Computed values

| formula | system | theory | minimum interatomic distance between Cl of the adsorbed molecule and Zr of the substrate surface [Å] | minimum interatomic distance between Mo of the adsorbed molecule and O of the substrate surface [Å] | z(Mo, precursor) − z(top heavy atom, undisturbed layer) [Å] | Q_Bader(adsorbate) [e] |
|---|---|---|---|---|---|---|
| hydroxylated m-ZrO2(-111) surface (4.5 bridging OH/nm²) | MoCl5 adsorbed on a full inhibitor layer of trimethoxy(propyl)silane (bound by Si(nPr)(OMe)3 + H* → SiC5H13O2* + CH4O; 2.3 per nm²), less one molecule per cell,, lateral cell area: 1.33 nm² | r2SCAN+rVV10 | 2.82 | 2.18 | -2.7 | -0.16 |